RbAgHfTe3 (space group P21/m), (001) surface, 10.0 Å film
functional: HSE06
ionization energy: 5.47 eV

LuVAs2Cl2 (space group No. 6), atomically thin sheet, 1L nanosheet
functional: PBE+D3(BJ)
remark: doubtful
ionization energy: 5.39 eV

GeSb2S2Te2, sheet
functional: GGA-PBEsol
remark: doubtful
ionization energy: 4.91 eV

(010)-oriented Ge2STe surface (space group No. 8), film thickness 11.9 Å
functional: LDA
ionization energy: 4.95 eV

In2PSb (space group P3m1), (11-20) surface, 4.4 Å film
functional: HSE06+D3(BJ)
ionization energy: 5.66 eV

PbSnSe2, atomically thin sheet
functional: GGA-PBE
remark: doubtful
ionization energy: 4.21 eV

WMoSSe3 (space group No. 8), atomically thin sheet, 1L nanosheet
functional: PBE+D3(BJ)
remark: doubtful
ionization energy: 5.47 eV

(10-10)-oriented 2H delafossite GaCuO2 surface, film thickness 10.5 Å
functional: r2SCAN+D3(BJ)-ATM
ionization energy: 5.04 eV